[r2SCAN molecular dynamics] monolayer of WSe2, one impact of a neutral 25 eV H atom, incident along the normal, aimed at a point 0.1 Å from the highest W atom, on a line that passes 1.84 Å from Se at the top and 1.87 Å from Se at the top, slab at 0 K (remark: one trajectory, not a mean): largest depth attained by H along the inward normal from the uppermost host atom (negative above it) = 0.85 Å, closest-approach distance r_min of the projectile to any selenium atom = 1.67 Å, closest-approach distance r_min of the projectile to any tungsten atom = 0.82 Å, maximum recoil energy of any Se target atom = 0.07 eV, maximum recoil energy of any W target atom = 0.54 eV